Formula & Space group & Case & Method & Remark & Result \\
\hline
RuCp2 adsorbed on a free monolayer of MoSe2 & - & undissociated, 0.66 molecules/nm² & r2SCAN+rVV10 & - & shortest nonbonded distance from H of the adsorbed species to Se of the substrate surface 2.93 Å \\
wurtzite GaN & P63mc, No. 186 & boron at the gallium position adjacent to a native nitrogen interstitial, charge +1, Cs symmetry, local vibrational mode: the 8th highest of 8, in a phonon gap & r2SCAN meta-GGA & its lab check passed, but had no case like this & harmonic ¹⁴N → ¹⁵N isotope shift for the defect N atom -4.3 1/cm; isotopic shift Δν in the harmonic approximation (¹⁰B relative to ¹¹B at the B atom of the defect) 0.9 1/cm; Δω_harm (¹⁴N → ¹⁵N, one N at 1.27 Å from the defect N) -3.6 1/cm \\
sublimation Zn4(C7H14NO2)4(Me)4(s) → Zn4(C7H14NO2)4(Me)4(g) (C7H14NO2 has SMILES CC(C)N(C(=O)[O-])C(C)C) & - & crystallizing as discrete molecules in P41, with Z = 4 for the primitive cell & r2SCAN-D4//rev-vdW-DF2 & the same calculation in rev-vdW-DF2 missed its lab check on differences between like compounds & sublimation energy excluding zero-point and thermal contributions 154.1 kJ mol⁻¹; enthalpy of sublimation at 298 K, estimated as the static sublimation energy minus 2RT 149.2 kJ mol⁻¹; change in D4 dispersion energy on sublimation (static, gas minus crystal) 116.8 kJ mol⁻¹ \\
one additional S atom incorporated in an amorphous Ta4N5 matrix & - & mean of the supercells, without zero-point correction & RPBE on rescaled r2SCAN geometries & not checked against measurements; a most stable site has a host atom moved to another place, and a lower one may have been missed; a site's energy may be too low, if the glass itself settled; leaves out a cell with no converged saddle; for H in metallic glasses such barriers are mostly above the measured ones; a learned potential made the glass & diffusion activation energy 3.91 eV \\
Ir & Fm-3m, No. 225 & random distribution of As on the Ir sublattice, 12.0 for every 100 atomic sites of the perfect crystal & DFT (PBEsol) & - & D_calc 20.6 g/cm^3; ΔV/V0 vs. the defect-free crystal with equal site count (uncertainty ≥ 0.5 percentage points) 1.7 % \\
16-formula-unit rock-salt MgO supercell with 1 B_Mg and 1 N_O & - & energetically preferred among the configurations studied, no residual stress, space group No. 8 (Cm), a ≤ b ≤ c (pseudocubic), monodomain at 0 K with strain held fixed & DFT (PBEsol) & the same calculation in r2SCAN+rVV10 missed its lab check; r2SCAN+rVV10 misses the rise in permittivity seen in real (Be,Mg)O films & smallest principal component of the static permittivity tensor 10.0; intermediate principal component of the diagonalized static dielectric tensor 10.5; largest principal component of the total (electronic + ionic) static dielectric tensor 11.0 \\
conversion of adsorbed OC(O)CHC(O)O and adsorbed oxygen into adsorbed OC(O)CC(O)O and adsorbed OH on Pt(111) & - & - & optB88-vdW//rev-vdW-DF2 & the same calculation in rev-vdW-DF2 missed its lab check & Ea relative to separately adsorbed reactants 1.58 eV \\
first intermediate in the aqueous cleavage of the Si-O bond of Si(CH2CH2CF3)(OH)2-OSiH3 (a cluster model of a low-k film or a silane's monolayer) by water (helped by H3PO4) & - & 3 further explicit waters, etchant at 1 mol/L, associative path; at this point: adduct & ωB97M-V/SMD//B3LYP-D4 & - & Wiberg index of the scissile Si–O bond to the leaving group 0.55; IAO partial charge of the central Si 1.77 e; IAO charge on the leaving O -0.99 e \\